Simulation summary

r²SCAN gives a (110)-oriented film of Mn₂VNb (roughly 10 Å in thickness, outermost Mn sites occupied by Co) a density of states within about 0.2 eV of the Fermi level of 0.571 states/eV per atom.